Computed values

vapor-phase elimination of atomic Cl from Al(SiH3)Cl2 to give Al(SiH3)Cl; CCSD(T)//ωB97X-D3(BJ) (remark: not checked against measurements); bond strength (BDE, 0 K) 5.01 eV